Compound & Space group & experimental value & Functional & Remark & Result \\
\hline
BLuO3 & P6_3/m, No. 176 & - & r²SCAN & - & computed Eg 4.97 eV \\
zinc-blende ZnTe(110) on orthorhombic MgTe2O5(001) & - & - & r2SCAN+rVV10 with HSE06 band edges & - & VBM of ZnTe relative to MgTe2O5 0.556 eV; CBM of ZnTe relative to MgTe2O5 -0.681 eV \\
I-42d ZnSnP2(110) on F-43m BeTe(110) & - & - & r2SCAN+rVV10 & - & interface separation energy 1.53 J m-2; shortest nearest-neighbour distance across the interface 2.12 Å; interface dipole 0.117 eV \\
hexagonal GaS(0001) with a fcc Au(111) overlayer & - & Au on GaS: Schottky barrier for holes = 0.75 eV & r2SCAN+rVV10 with HSE06 band edges & this method failed a lab check: a barrier's change between two metals on one substrate & electron barrier height 0.587 eV; hole barrier height 1.69 eV \\